Calculated properties

Calculations on zinc incorporated on the aluminum sublattice in ordered Sc₀.₂₅In₀.₅Al₀.₂₅N (P2/m) (1 in every 4 substituted) with r2SCAN yield a highest spin moment of any atom of 0.089 Bohr magnetons. With HISS, we obtain for Hf₂ZrVS₈ (P2/m) a highest spin moment of any atom of 1.113 Bohr magnetons.